DFT results

We ran r2SCAN meta-GGA on orthorhombic V2Co3Ni3 (space group Pmmm) and found that its elastic constant (C44) is 160 GPa, its elastic constant (C55) is 160 GPa and its elastic constant (C66) is 169 GPa.